When ordered Zn0.5Hg0.5S0.5Se0.5 (Cc, no. 9) is calculated with LDA+U (remark: doubtful: it includes the strain energy of another functional's geometry), the excess enthalpy over a mechanical mixture of I-42d Hg2SSe and I-42d Zn2SSe is 6.436 meV per atom.